ZrSnI5Cl (P1) was studied in PBEsol, where its mean shortest distance from I to any other atom equals 2.863 Å.